Computed values

Compound	Symmetry	Case	Theory	CQ(⁶⁹Ga) [MHz]	Voronoi spin population of the atom [electrons]
β-gallium sesquioxide	C2/m	Li incorporated on the Ga sublattice (Li_Ga), charge -1, spin 1/2, on the Ga site with 4 O at a mean 1.84 Å, about Cs symmetry, nucleus: Ga with 6 O at 1.93 to 2.12 Å, 4.7 Å from the atom with the most spin, mean of 2 alike	DD-PBE0 on HSE06 geometries	12.9	0.000